r²SCAN+rVV10 predicts that ScC3N5 [P-6, #174] has a volume per atom of 14.9 Å^3/atom.
PBEsol gives Na2In3Bi3 [P3m1] a volume per atom of 32.0 Å^3/atom.